DFT results

Calculations on rhombohedral ordered GeTe0.25Se0.75 [No. 160] with PET-OMAD-S (machine-learned potential) yield an arithmetic mean of the Voigt and Reuss shear moduli of 23.29 GPa, an E_VRH of 57.98 GPa, an elastic constant C11 of 84.80 GPa, an elastic constant C12 of 24.65 GPa, an elastic constant C13 of 27.81 GPa and an elastic constant C33 of 37.34 GPa.

Calculations on trigonal In3NPAs [No. 156] with PET-MAD-S 1.6 (machine-learned potential) yield an arithmetic mean of the Voigt and Reuss shear moduli of 30.78 GPa, an E_VRH of 81.19 GPa, an elastic constant C11 of 119.0 GPa, an elastic constant C12 of 51.58 GPa, an elastic constant C13 of 46.37 GPa and an elastic constant C33 of 148.7 GPa.

Calculations on rhombohedral ordered Hg0.5Zn0.5S0.5Se0.5 [No. 160] with Stillinger-Weber (force field) yield an arithmetic mean of the Voigt and Reuss shear moduli of 25.95 GPa, an E_VRH of 69.30 GPa, an elastic constant C11 of 107.8 GPa, an elastic constant C12 of 52.51 GPa, an elastic constant C13 of 49.70 GPa and an elastic constant C33 of 113.0 GPa.

With rigid-ion Morse (force field), we obtain for tetragonal SnZrBa2O6 [No. 123] an arithmetic mean of the Voigt and Reuss shear moduli of 99.09 GPa, an E_VRH of 248.2 GPa, an elastic constant C11 of 324.9 GPa, an elastic constant C12 of 88.78 GPa, an elastic constant C13 of 90.35 GPa and an elastic constant C33 of 315.0 GPa.